AuCsO2 (space group Cmcm) by r2SCANh -> volume 24.5 Å³/atom
CaGdO6Ru2 (space group Pmn21) by DFT (r2SCAN) -> volume 11.5 Å³/atom